DFT results

Task: estimate the PET-MAD-S 1.6 (machine-learned potential) result for trigonal KLiCdO2 (P3m1).
Answer: elastic constant C44 33.46 GPa, Poisson's ratio (Hill average) 0.286, longitudinal speed of sound in a polycrystal 4.941 km/s, transverse speed of sound in a polycrystal 2.705 km/s and elastic Debye temperature 368.6 K

Q: What does PET-OMat-S (machine-learned potential) give for SrIn2Se4 (I422)?
A: The elastic constant C44 is 12.42 GPa, the Poisson's ratio (Hill average) is 0.266, the longitudinal speed of sound in a polycrystal is 3.038 km/s, the transverse speed of sound in a polycrystal is 1.716 km/s and the elastic Debye temperature is 182.3 K.